DFT results

[HSEsol] tetragonal intermetallic RuIr2Cu (space group P4/mmm, No. 123): calculated electronic band gap = 0.00 eV
[PBEsol+D3(BJ)] bcc SF6, 2 GPa: lowest optical phonon frequency at Γ (imaginary shown as negative) = -74.70 cm-1
[r2SCAN] orthorhombic Al2 In2 N1 P3 (space group Pmm2, No. 25), under uniaxial strain of +1.5% in the [010] direction: E(ε) − E(0) = 1.876 meV atom⁻¹, uniaxial stress (+ tensile, − compressive) = 1.990 GPa
[PBEsol] orthorhombic intermetallic TiNbRu3Ga (space group Amm2, No. 38), under uniaxial strain of +3% in the [001] direction: average volume per atom = 14.5 Å^3/atom
[r2SCAN] rhombohedral NbS2 (niobium sulfide) (space group R-3m, No. 166), -1.5% biaxial strain in (0001), no Poisson relaxation: electronic DOS in a window of about ±0.2 eV centered on the Fermi energy = 0.559 states/eV per atom, average Fermi velocity = 4.656 10⁵ m/s
[HSE06] tetragonal As1 K1 Li1 Na1 S4 (space group I-4, No. 82): formation enthalpy = -0.94 eV per atom
[LDA] BaSrMgP2 (space group Cm): harmonic average of the effective mass of holes over crystal directions = 0.468 m_e
[r2SCAN] hexagonal intermetallic Zr3Co2In3 (space group P-62m, No. 189): calculated electronic band gap = 0.00 eV
[r2SCAN] monoclinic Ba3LaO4 (barium lanthanum oxide) (space group C2/m, No. 12), biaxially strained by -4.5% in the (001) plane: average volume per atom = 18.9 Å^3/atom
[PET-OMAD-S (machine-learned potential)] rhombohedral As1 Cu1 Si1 Te1 (space group R3m, No. 160): average volume per atom = 23.2 Å^3/atom
[LDA] tetragonal Ag1 Cd1 Cu1 Ge1 S4 (space group I-4, No. 82): effective mass of electrons = 0.07 m_e
[PET-OMat-S (machine-learned potential)] TlSnI3 (space group R-3): lowest optical phonon frequency at Γ (imaginary shown as negative) = 20.07 cm-1
[HSE06] trigonal As1 O6 Pb1 V1 (space group P312, No. 149): stiffness matrix element C13 = 60.38 GPa, stiffness matrix element C33 = 130.6 GPa, stiffness matrix element C44 = 39.30 GPa, Hill-averaged Poisson ratio = 0.325, longitudinal wave speed c_L in a polycrystal = 5.392 km s⁻¹, v_t (polycrystal) = 2.748 km s⁻¹
[PBEsol] cubic LaWF6 (lanthanum tungsten fluoride) (space group Fm-3m, No. 225): average volume per atom = 20.6 Å^3/atom
[PBEsol] rhombohedral InGa5AlSb7 (indium gallium aluminum antimonide) (space group R3m, No. 160): formation enthalpy = -0.10 eV per atom
[r2SCAN+D3(BJ)-ATM] tetragonal intermetallic ZrIn2Ga (space group I4/mmm, No. 139): formation enthalpy = -0.43 eV per atom
[LDA] rhombohedral Sb (space group R-3m), -0.5% biaxial strain in the (11-20) plane: E(ε) − E(0) = 0.420 meV atom⁻¹, average of the two in-plane principal stresses (tension taken as positive) = -0.451 GPa
[optPBE-vdW] orthorhombic Cd3 Mg1 Se1 Te3 (space group Pmm2, No. 25), under uniaxial strain of -2% in the [010] direction: average volume per atom = 34.0 Å^3/atom
[LDA] rhombohedral Ba2 Ge1 I6 (space group R-3m, No. 166): effective mass of electrons = 0.40 m_e
[BEEF-vdW] cubic intermetallic TiTaMo2 (space group F-43m, No. 216) (remark: without LO-TO splitting): ω_max(Γ) = 262 cm-1
[r2SCAN] Ba2LuPO6 (space group Fm-3m), +1.6% biaxial strain in the (001) plane, other dimensions held: mean NN distance = 2.030 angstrom, shortest bond length from Ba to its first coordination sphere = 2.848 angstrom, longest Ba bond length in the first coordination shell = 2.870 angstrom
[PBEsol] tetragonal BeZnS2 (beryllium zinc sulfide) (space group I-42d, No. 122): lowest optical phonon frequency at Γ (imaginary shown as negative) = 111.8 cm-1, mean clamped-ion dielectric constant = 5.766, zero-frequency electronic refractive index (directional average) = 2.401, linear birefringence (e-ray index minus o-ray index) = -0.033
[HSE06] monoclinic Mg3 O8 Si2 Zn1 (space group Cm, No. 8): lowest optical phonon frequency at Γ (imaginary shown as negative) = 79.22 cm-1
[MS1] Ag2HgGeTe4 (space group I-4): formation enthalpy = -0.14 eV per atom
[LDA] rhombohedral As1 In5 P4 (space group R3m, No. 160): average volume per atom = 25.4 Å^3/atom
[r2SCAN] trigonal Ga2 In2 N1 Sb3 (space group P3m1, No. 156), +1.2% [11-20]/[0001] shear strain: lowest optical phonon frequency at Γ (imaginary shown as negative) = 28.71 cm-1
[r2SCAN] orthorhombic intermetallic Y2PdAuAl4 (space group Amm2, No. 38): intrinsic resistivity at 300 K = 24.9 micro-ohm cm
[LDA] orthorhombic Ga2 S1 Te2 (space group Imm2, No. 44): calculated minimum vertical band gap = 1.287 eV
[r2SCAN] trigonal MgCd3Hg2Te6 (magnesium cadmium mercury telluride) (space group P3m1, No. 156), under uniaxial strain of +2.4% in the [1-100] direction: ⟨ε_⊥⟩ = -0.798 %
[r2SCAN] monoclinic As1 B1 Ba1 S4 (space group C2/m, No. 12) (remark: without LO-TO splitting): ω_max(Γ) = 947 cm-1
[SOGGA11] tetragonal Ag1 As1 In2 S2 (space group I-4m2, No. 119), 2 GPa (remark: without LO-TO splitting): ω_max(Γ) = 284 cm-1
[r2SCAN] tetragonal intermetallic PdCuAl2 (space group P4/mmm, No. 123): lattice constant a = 4.254 angstrom, lattice parameter c = 3.006 angstrom, density = 6.835 g cm⁻³, mean NN distance = 2.604 angstrom